DFT results

Task: estimate the r2SCAN+rVV10 result for BaCaBe4N4 (P4/mcc).
Answer: density 3.72 g/cm³, signed distance to the hull of all other phases (positive above) 50 meV per atom and cohesive energy 5.12 eV atom⁻¹

Q: What does r2SCAN+rVV10 give for Tl2LuYO4 (P3m1)?
A: The density is 9.13 g/cm³, the signed distance to the hull of all other phases (positive above) is 34 meV per atom and the cohesive energy is 5.80 eV atom⁻¹.

Task: estimate the r2SCAN result for the lithium scandium tungsten oxide LiScW2O8 (P2, No. 3).
Answer: density 6.68 g/cm³, signed distance to the hull of all other phases (positive above) 7 meV per atom and cohesive energy 6.40 eV atom⁻¹

Task: estimate the PBE result for the rubidium aluminum iodide RbAl2I7 (Fdd2, No. 43).
Answer: density 1.90 g/cm³, signed distance to the hull of all other phases (positive above) 4 meV per atom and cohesive energy 2.56 eV atom⁻¹

Task: estimate the r2SCAN result for the iron hafnium oxide Fe2HfO4 (I41/a, No. 88).
Answer: density 7.98 g/cm³, signed distance to the hull of all other phases (positive above) 180 meV per atom, cohesive energy 6.13 eV atom⁻¹ and DOS(EF) 0.10 per eV per atom

Q: What does r2SCAN+rVV10 give for anti-bixbyite Be3N2?
A: The density is 2.75 g/cm³, the signed distance to the hull of all other phases (positive above) is -1242 meV per atom and the cohesive energy is 5.51 eV atom⁻¹.
When Be3N2 (Ia-3) is measured, the density is 2.71 g/cm³ (α, cubic, theoretical).

Q: What does r2SCAN give for Na2MgSn (P63/mmc)?
A: The density is 2.85 g/cm³, the signed distance to the hull of all other phases (positive above) is -39 meV per atom and the cohesive energy is 2.07 eV atom⁻¹.

Task: estimate the r2SCAN+rVV10 result for La4O4Te3Br4 (P2, No. 3).
Answer: density 5.33 g/cm³, signed distance to the hull of all other phases (positive above) 57 meV per atom and cohesive energy 5.39 eV atom⁻¹

Q: What does r2SCAN+rVV10 give for the thallium copper gold selenide Tl2CuAu3Se3 (P2/c, No. 13)?
A: The density is 9.99 g/cm³ and the cohesive energy is 3.39 eV atom⁻¹.

Q: What does r2SCAN give for K4AuTlSn3 (P1)?
A: The density is 3.85 g/cm³, the signed distance to the hull of all other phases (positive above) is 68 meV per atom and the cohesive energy is 2.37 eV atom⁻¹.

Task: estimate the r2SCAN result for U2GeO2 (P-3m1).
Answer: density 10.48 g/cm³, cohesive energy 6.43 eV atom⁻¹ and DOS(EF) 0.91 per eV per atom

Task: estimate the r2SCAN result for the lithium rhodium cadmium germanide Li7Rh2Cd4Ge3 (P-4m2, No. 115).
Answer: density 6.13 g/cm³, cohesive energy 2.73 eV atom⁻¹ and DOS(EF) 0.36 per eV per atom

Q: What does r2SCAN+rVV10 give for Se3I2Br2 (C2/m, No. 12)?
A: The density is 4.45 g/cm³, the signed distance to the hull of all other phases (positive above) is 58 meV per atom and the cohesive energy is 2.00 eV atom⁻¹.

Task: estimate the r2SCAN+rVV10 result for the copper chloride CuCl2 (Pnnm, No. 58).
Answer: density 3.54 g/cm³ and cohesive energy 3.05 eV atom⁻¹
In the lab, CuCl2 (C2/m) shows a cohesive energy of 2.85 eV per atom (heats of formation). In the lab, CuCl2 (monoclinic, C2/m) shows a density of 3.4 g/cm³ (298 K).

Q: What does r2SCAN+U+rVV10 give for Mn12F23 (Imm2)?
A: The density is 3.93 g/cm³.

Task: estimate the r2SCAN+rVV10 result for AlZnSbTe (Pmn21, No. 31).
Answer: density 4.95 g/cm³, signed distance to the hull of all other phases (positive above) 9 meV per atom and cohesive energy 3.06 eV atom⁻¹